Computed values

1. In₅P₄As (I4̄): GFN1-xTB (tight binding) shear modulus (Hill average) 22.35 GPa, Young's modulus (Hill average) 60.11 GPa, elastic constant C11 89.38 GPa, elastic constant C12 49.44 GPa, elastic constant C13 54.49 GPa, elastic constant C33 85.16 GPa
2. wurtzite cadmium(II) telluride: PBE mean electron mass 0.07 electron masses [observed: CdTe (phase not stated): electron mass 0.096 m_e (zone-centre band edge, estimated for 0 K)]